First-principles data

F⁻ production by DEA to gas-phase SnOF with SnO as the neutral fragment by CCSD(T)//ωB97X-D3(BJ) (remark: not checked against measurements) -> thermodynamic energy threshold E_thr at 0 K -0.52 eV
gas-phase dissociative electron attachment e⁻ + AlCl2(SMe) → AlCl2 + SMe⁻ by PBE0-D3(BJ)//ωB97X-D3(BJ) (remark: not checked against measurements) -> thermodynamic energy threshold E_thr at 0 K 1.96 eV
amorphous ternary oxide containing indium and gallium in a mole ratio of 1 to 5, O atom (bonded to 3 Ga; 2.58 Å from the defect) at an O vacancy holding one H (charge -1; as H on metal; the missing O was bonded to 3 Ga; nearest metals Ga at 1.8 Å, Ga at 1.9 Å, Ga at 2.2 Å, Ga at 3.3 Å and Ga at 3.9 Å) by r²SCAN (remark: such values missed their lab check; a learned potential made the glass; metals trap two of the electrons, and in HSE06 such forms are almost never as stable as charge +1) -> ¹⁷O C_Q 6.29 MHz, quadrupolar asymmetry 0.34
Ti substituting for Ta in amorphous Cu50Ta50, average over sites by RPBE on r²SCAN geometries (remark: not checked against measurements; a learned potential made the glass; only 2 sites gave a value) -> substitutional formation energy referenced to bulk Ti and bulk Ta -0.21 eV